Compound & System & Theory & Remark & Result \\
\hline
dissociation of adsorbed cyclopentadienylaluminium dichloride into adsorbed AlCpCl and an adsorbed Cl atom on the (110) surface of Al/Ir-terminated IrAl & - & harmonic transition-state theory on rev-vdW-DF2 & this method missed its lab check on barriers; an adsorbate's ring lies on the surface, and has nearly left its metal; the saddle has no imaginary mode on a rigid slab & log10(k$_{f}$/s⁻¹) at 200 °C 8.8; log10(k$_{f}$/s⁻¹) at 300 °C 9.4; log10(k$_{f}$/s⁻¹) at 400 °C 9.8; log10 of the reverse reaction rate per site in s⁻¹ at unit coverages and 300 °C 9.0 \\
NH$_{3}$(ads) → NH$_{2}$(ads) + H(ads) on Rh(111) at a F precoverage of 11.9 nm⁻² & surface cell area 1.01 nm² & harmonic transition-state theory on optB88-vdW//rev-vdW-DF2 & the same calculation in rev-vdW-DF2 missed its lab check on clean surfaces' barriers & log10(k$_{f}$/s⁻¹) at 200 °C -14.4; log10(k$_{f}$/s⁻¹) at 300 °C -9.6; log10(k$_{f}$/s⁻¹) at 400 °C -6.2 \\
elementary step CH$_{3}$CH(CH$_{3}$)NH* → CH$_{3}$CH(CH$_{3}$)N* + H* on the Al/Cu-terminated θ-CuAl$_{2}$(101) surface & - & harmonic transition-state theory on rev-vdW-DF2 & this method missed its lab check on barriers & log10(k$_{f}$/s⁻¹) at 200 °C 0.6; log10(k$_{f}$/s⁻¹) at 300 °C 2.8; log10(k$_{f}$/s⁻¹) at 400 °C 4.3; log10 of the reverse reaction rate per site in s⁻¹ at unit coverages and 300 °C 1.5 \\
surface reaction CH$_{3}$CHOH_ads → CH$_{3}$CHO_ads + H_ads on single-crystal Pt(111) & - & harmonic transition-state theory on r2SCAN+rVV10//rev-vdW-DF2 & the same calculation in rev-vdW-DF2 missed its lab check on barriers & log10(k$_{f}$/s⁻¹) at 200 °C 7.2; log10(k$_{f}$/s⁻¹) at 300 °C 8.4; log10(k$_{f}$/s⁻¹) at 400 °C 9.3; log10 of the reverse reaction rate per site in s⁻¹ at unit coverages and 300 °C 9.4 \\
reaction Hf(N(CH3)2)4(NH2)* → Hf(N(CH3)2)3(NH2)* + N(CH3)2* on Hf/N-terminated HfN(100) & - & harmonic transition-state theory on r2SCAN+rVV10//rev-vdW-DF2 & the same calculation in rev-vdW-DF2 missed its lab check on barriers & log10(k$_{f}$/s⁻¹) at 200 °C 6.2; log10(k$_{f}$/s⁻¹) at 300 °C 7.5; log10(k$_{f}$/s⁻¹) at 400 °C 8.3; log10 of the reverse reaction rate per site in s⁻¹ at unit coverages and 300 °C 1.2 \\
reaction Ru(cymene)(tmm)* + O* → Ru(cyclo[C(CH(CH3)2)CHCHC(CH2)CHCH])(tmm)* + OH* on Ru(0001) precovered with 5.0 O per nm² & 1.59 nm² cell, cymene: p-cymene, tmm: trimethylenemethane & harmonic transition-state theory on r2SCAN+rVV10//rev-vdW-DF2 & the same calculation in rev-vdW-DF2 missed its lab check on clean surfaces' barriers; may be too fast, as any rise to the separated fragments isn't counted & log10 of the forward rate constant in s⁻¹ at 200 °C, per site at unit coverages 1.2; log10 of the forward rate constant in s⁻¹ at 300 °C, per site at unit coverages 3.3; log10 of the forward rate constant in s⁻¹ at 400 °C, per site at unit coverages 4.8 \\
reaction ZrCpCl3* + Al* → ZrCpCl2* + AlCl* on Al-terminated D023-ZrAl3(110) & - & harmonic transition-state theory on r2SCAN+rVV10//rev-vdW-DF2 & the same calculation in rev-vdW-DF2 missed its lab check on barriers & log10 of the forward rate constant in s⁻¹ at 200 °C, per site at unit coverages 5.7; log10 of the forward rate constant in s⁻¹ at 300 °C, per site at unit coverages 7.0; log10 of the forward rate constant in s⁻¹ at 400 °C, per site at unit coverages 7.8; log10 of the reverse reaction rate per site in s⁻¹ at unit coverages and 300 °C 4.3 \\
Si$_{2}$Cl$_{6}$* → SiCl$_{2}$SiCl$_{3}$* + Cl* on Si-terminated IrSi(011) (b < a < c) with 7.6 Si nm⁻² preadsorbed & surface cell area 1.57 nm² & harmonic transition-state theory on optB88-vdW//rev-vdW-DF2 & the same calculation in rev-vdW-DF2 missed its lab check on clean surfaces' barriers; may be too fast, as any rise to the separated fragments isn't counted & log10(k$_{f}$/s⁻¹) at 200 °C 10.0; log10(k$_{f}$/s⁻¹) at 300 °C 10.3; log10(k$_{f}$/s⁻¹) at 400 °C 10.6; log10 of the reactive uptake coefficient per gas-surface collision at T = 300 °C -0.8 \\
reaction NiCp(NO)* → Ni(cyclo[CCHCHCHCH])(NO)* + H* on Ni/Si-terminated NiSi(111) precovered with 4.3 I per nm² & surface cell area 1.16 nm² & harmonic transition-state theory on optB88-vdW//rev-vdW-DF2 & the same calculation in rev-vdW-DF2 missed its lab check on clean surfaces' barriers; the layer rearranges into a higher form than its reference, and a lower one may exist; the barrier may be too high, as the path starts above the reactants' lowest state; may be too fast, as any rise to the separated fragments isn't counted & log10(k$_{f}$/s⁻¹) at 200 °C -9.3; log10(k$_{f}$/s⁻¹) at 300 °C -5.5; log10(k$_{f}$/s⁻¹) at 400 °C -2.8 \\
SiHI(ads) → SiH(ads) + I(ads) on HfSi(210) (Si termination, b < c < a setting) & - & harmonic transition-state theory on optB88-vdW//rev-vdW-DF2 & the same calculation in rev-vdW-DF2 missed its lab check on barriers & log10(k$_{f}$/s⁻¹) at 200 °C 11.9; log10(k$_{f}$/s⁻¹) at 300 °C 12.0; log10(k$_{f}$/s⁻¹) at 400 °C 12.1; log10 of the reverse reaction rate per site in s⁻¹ at unit coverages and 300 °C 11.2 \\
surface reaction Al(CH$_{3}$)$_{3}$Cl_ads → Al(CH$_{3}$)$_{3}$_ads + Cl_ads on single-crystal W(110) & - & harmonic transition-state theory on optB88-vdW//rev-vdW-DF2 & the same calculation in rev-vdW-DF2 missed its lab check on barriers; a bond is so stretched that an adsorbate may be little more than its pieces; only an estimate, as no saddle converged; further bonds break past the saddle & log10(k$_{f}$/s⁻¹) at 200 °C 10.0; log10(k$_{f}$/s⁻¹) at 300 °C 10.4; log10(k$_{f}$/s⁻¹) at 400 °C 10.7 \\
reaction Mo((CH3)3CN)Cl2* → Mo((CH3)3CN)Cl* + Cl* on Mo(110) & - & harmonic transition-state theory on optB88-vdW//rev-vdW-DF2 & the same calculation in rev-vdW-DF2 missed its lab check on barriers; a bond is so stretched that an adsorbate may be little more than its pieces; no saddle, as the path falls straight to the products & log10(k$_{f}$/s⁻¹) at 200 °C 13.0; log10(k$_{f}$/s⁻¹) at 300 °C 13.1; log10(k$_{f}$/s⁻¹) at 400 °C 13.1 \\
the reaction HCOOH* → HCO* + OH* on Ir(100) & - & harmonic transition-state theory on rev-vdW-DF2 & this method missed its lab check on barriers & log10(k$_{f}$/s⁻¹) at 200 °C 9.6; log10(k$_{f}$/s⁻¹) at 300 °C 9.9; log10(k$_{f}$/s⁻¹) at 400 °C 10.2; log10 of the reverse reaction rate per site in s⁻¹ at unit coverages and 300 °C 4.6; log10 of the reactive uptake coefficient per gas-surface collision at T = 300 °C -0.1 \\
CH$_{3}$CCH(a) → CH$_{2}$CCH(a) + H(a) on CoSi$_{2}$(110)-Co/Si & - & harmonic transition-state theory on optB88-vdW//rev-vdW-DF2 & the same calculation in rev-vdW-DF2 missed its lab check on barriers & log10(k$_{f}$/s⁻¹) at 200 °C 1.7; log10(k$_{f}$/s⁻¹) at 300 °C 3.7; log10(k$_{f}$/s⁻¹) at 400 °C 5.1; log10 of the reverse reaction rate per site in s⁻¹ at unit coverages and 300 °C 7.9; log10 of the reactive uptake coefficient per gas-surface collision at T = 300 °C 0.0 \\
reaction Ti(CH3)2Cp2* → Ti(CH2)(CH3)Cp2* + H* on Si-terminated C54-TiSi2(111) precovered with 8.8 Cl per nm² & surface cell area 1.82 nm² & harmonic transition-state theory on optB88-vdW//rev-vdW-DF2 & the same calculation in rev-vdW-DF2 missed its lab check on clean surfaces' barriers; the surface itself rearranges; the layer rearranges into a lower form than its reference; the barrier may be far too high, as the path may not begin at the reactant's lowest pose; counts from the reactant's rearranged layer; the top may be too high, as its layer is in a higher form than the reactant's; may include a further rebuilding of the surface; only an estimate, as no saddle converged; may be too fast, as any rise to the separated fragments isn't counted & log10(k$_{f}$/s⁻¹) at 200 °C -17.3; log10(k$_{f}$/s⁻¹) at 300 °C -11.9; log10(k$_{f}$/s⁻¹) at 400 °C -8.1 \\
Al–Me-amd bond scission in Al(Me-amd)(C$_{2}$H$_{5}$)* to Al(C$_{2}$H$_{5}$)* + Me-amd* on the Al/Ru-terminated RuAl(110) slab & Me-amd: N,N'-dimethylacetamidinate & harmonic transition-state theory on optB88-vdW//rev-vdW-DF2 & the same calculation in rev-vdW-DF2 missed its lab check on barriers & log10(k$_{f}$/s⁻¹) at 200 °C 6.6; log10(k$_{f}$/s⁻¹) at 300 °C 7.4; log10(k$_{f}$/s⁻¹) at 400 °C 8.0; log10 of the reverse reaction rate per site in s⁻¹ at unit coverages and 300 °C 8.5 \\
the reaction Al(N(CH3)2)(iPr-amd)* → Al(N(CH3)2)* + iPr-amd* on Al/Cu-terminated η2-CuAl(001) (axes b < c < a) & iPr-amd: N,N'-diisopropylacetamidinate & harmonic transition-state theory on optB88-vdW//rev-vdW-DF2 & the same calculation in rev-vdW-DF2 missed its lab check on barriers; the barrier may be too low, as DFT didn't follow the whole path; DFT didn't follow the whole path & log10(k$_{f}$/s⁻¹) at 200 °C 2.7; log10(k$_{f}$/s⁻¹) at 300 °C 4.3; log10(k$_{f}$/s⁻¹) at 400 °C 5.5; log10 of the reverse reaction rate per site in s⁻¹ at unit coverages and 300 °C 2.5 \\
AlCl₃* → AlCl₂* + Cl* step on a NiAl(110) slab with Al/Ni termination and 2.4 acac per nm² already adsorbed & 1.64 nm² cell, acac: acetylacetonate & harmonic transition-state theory on RPBE//rev-vdW-DF2 & the saddle has no imaginary mode on a rigid slab; may be too fast, as any rise to the separated fragments isn't counted & log10(k$_{f}$/s⁻¹) at 200 °C 8.4; log10(k$_{f}$/s⁻¹) at 300 °C 9.0; log10(k$_{f}$/s⁻¹) at 400 °C 9.5; log10 of the probability of reaction per impinging gas molecule at 300 °C, provided the layer does not block it -7.5 \\
reaction Zr(N(CH3)2)3(Cp)* + H* → Zr(N(CH3)2)3* + CpH* on Si-terminated ZrSi2(021) (axes c < a < b) & - & harmonic transition-state theory on RPBE//rev-vdW-DF2 & a much lower path may exist; only an estimate, as no saddle converged & log10 of the forward rate constant in s⁻¹ at 200 °C, per site at unit coverages -3.0; log10 of the forward rate constant in s⁻¹ at 300 °C, per site at unit coverages 0.1; log10 of the forward rate constant in s⁻¹ at 400 °C, per site at unit coverages 2.3; log10 of the reverse reaction rate per site in s⁻¹ at unit coverages and 300 °C 2.5 \\
reaction Si2H6* → 2 SiH3* on Si-terminated tetragonal MoSi2(112) precovered with 3.6 (Cp) per nm² & surface cell area 1.65 nm² & harmonic transition-state theory on optB88-vdW//rev-vdW-DF2 & the same calculation in rev-vdW-DF2 missed its lab check on clean surfaces' barriers; the barrier may be too high, as the path starts above the reactants' lowest state; the layer rearranges into a higher form than its reference, and a lower one may exist; the search may have missed a lower arrangement of the layer & log10(k$_{f}$/s⁻¹) at 200 °C -6.3; log10(k$_{f}$/s⁻¹) at 300 °C -3.2; log10(k$_{f}$/s⁻¹) at 400 °C -1.1; log10 of the probability of reaction per impinging gas molecule at 300 °C, provided the layer does not block it -14.9 \\
CH$_{2}$CHCH$_{2}$O* + O* → CH$_{2}$CHCHO* + OH* on Ni(111) & - & harmonic transition-state theory on rev-vdW-DF2 & this method missed its lab check on barriers & log10 of the forward rate constant in s⁻¹ at 200 °C, per site at unit coverages 2.0; log10 of the forward rate constant in s⁻¹ at 300 °C, per site at unit coverages 3.9; log10 of the forward rate constant in s⁻¹ at 400 °C, per site at unit coverages 5.3; log10 of the reverse reaction rate per site in s⁻¹ at unit coverages and 300 °C 1.4 \\
the reaction Si2Cl6* → 2 SiCl3* on Si-terminated NbSi2(10-12) precovered with 3.3 N(CH3)2 per nm² & 1.53 nm² cell & harmonic transition-state theory on rev-vdW-DF2 & this method missed its lab check on clean surfaces' barriers; an adsorbed state may be short-lived; the surface itself rearranges; the layer rearranges into a higher form than its reference, and a lower one may exist; the search may have missed a lower arrangement of the layer; a lower path, on which other bonds change too, may exist; only an estimate, as no saddle converged; may be too fast, as any rise to the separated fragments isn't counted & log10(k$_{f}$/s⁻¹) at 200 °C -9.1; log10(k$_{f}$/s⁻¹) at 300 °C -5.6; log10(k$_{f}$/s⁻¹) at 400 °C -3.2 \\
cleavage of SiH$_{4}$* into SiH$_{3}$* + H* on a TaSi$_{2}$(10$\bar{1}$2) slab terminated by Si and pre-covered by 7.9 CH$_{3}$ per nm² & surface cell area 1.53 nm² & harmonic transition-state theory on RPBE//rev-vdW-DF2 & the surface itself rearranges; the layer rearranges into a higher form than its reference, and a lower one may exist; it may split as it lands; the layer has a lower arrangement that the search missed; the reactant is unbound in this method, so this means little & log10(k$_{f}$/s⁻¹) at 200 °C 10.8; log10(k$_{f}$/s⁻¹) at 300 °C 11.3; log10(k$_{f}$/s⁻¹) at 400 °C 11.6 \\
the reaction Ta(CH3)3Cl2* → Ta(CH3)3Cl* + Cl* on Al-terminated Al3Ta(110) precovered with 17.2 Al per nm² & 1.4 nm² cell & harmonic transition-state theory on rev-vdW-DF2 & this method missed its lab check on clean surfaces' barriers; may be too fast, as any rise to the separated fragments isn't counted & log10(k$_{f}$/s⁻¹) at 200 °C 9.3; log10(k$_{f}$/s⁻¹) at 300 °C 9.9; log10(k$_{f}$/s⁻¹) at 400 °C 10.3; log10 of the reactive uptake coefficient per gas-surface collision at T = 300 °C -3.3 \\
cleavage of TiCl$_{4}$* into TiCl$_{3}$* + Cl* on an Al$_{3}$Ti(110) slab terminated by Al and pre-covered by 3.6 CH$_{3}$CH(CH$_{2}$)CH$_{3}$ per nm² & surface cell area 1.4 nm² & harmonic transition-state theory on RPBE//rev-vdW-DF2 & the layer rearranges into a higher form than its reference, and a lower one may exist; getting through the layer probably has a higher barrier; may be too fast, as any rise to the separated fragments isn't counted; the reactant is unbound in this method, so this means little & log10(k$_{f}$/s⁻¹) at 200 °C -15.8; log10(k$_{f}$/s⁻¹) at 300 °C -11.3; log10(k$_{f}$/s⁻¹) at 400 °C -8.1 \\
the reaction SiHCl3* → SiCl3* + H* on Ni-terminated δ-Ni2Si(100) (axes b < a < c) precovered with 5.7 CO per nm² & 1.05 nm² cell & harmonic transition-state theory on RPBE//rev-vdW-DF2 & the layer rearranges into a higher form than its reference, and a lower one may exist; it may split as it lands; may be too fast, as any rise to the separated fragments isn't counted; the reactant is unbound in this method, so this means little & log10(k$_{f}$/s⁻¹) at 200 °C 12.7; log10(k$_{f}$/s⁻¹) at 300 °C 12.9; log10(k$_{f}$/s⁻¹) at 400 °C 13.0 \\
cleavage of MoF$_{5}$* into MoF$_{4}$* + F* on a Mo$_{3}$Si(110) slab terminated by Si and pre-covered by 3.0 N(CH$_{3}$)$_{2}$ per nm² & surface cell area 1.35 nm² & harmonic transition-state theory on rev-vdW-DF2 & this method missed its lab check on clean surfaces' barriers; the layer rearranges into a higher form than its reference, and a lower one may exist; may be too fast, as any rise to the separated fragments isn't counted & log10(k$_{f}$/s⁻¹) at 200 °C 10.4; log10(k$_{f}$/s⁻¹) at 300 °C 10.9; log10(k$_{f}$/s⁻¹) at 400 °C 11.2; log10 of the probability of reaction per impinging gas molecule at 300 °C, provided the layer does not block it 0.0 \\
the reaction H2* → 2 H* on Al/Co-terminated CoAl(110) precovered with 7.7 Cl per nm² & 0.91 nm² cell & harmonic transition-state theory on rev-vdW-DF2 & this method missed its lab check on clean surfaces' barriers; it may split as it lands; the program warned about an electronic state & log10(k$_{f}$/s⁻¹) at 200 °C -2.3; log10(k$_{f}$/s⁻¹) at 300 °C -0.3; log10(k$_{f}$/s⁻¹) at 400 °C 1.2 \\